{"formula": "organosilicate glass (SiCOH) with one methyl group to three Si (modelled as Si30C10O55H30)", "case": "reaction Si-CH3 + HBr → Si-Br + CH4 of one molecule with one Si-CH3 bond, at one 1.83 Å bond picked as typical, with the attacked Si bonded to 3 O and 1 C, and the leaving C to 3 H and 1 Si at angles of 110°, 111° and 111° to the bond, in the product", "xc": "r²SCAN+rVV10", "remark": "the glass is a bond-switching model", "separation between the Si under attack and the incoming molecule's Br [Å]": 2.20}